Ti2RhPtIn2 (P-6m2); DFT-HSE06 (remark: without LO-TO splitting); highest optical phonon frequency at Γ 246 cm⁻¹
Pt2Al3 (No. 139); DFT-HSE06 (remark: without LO-TO splitting); highest optical phonon frequency at Γ 425 cm⁻¹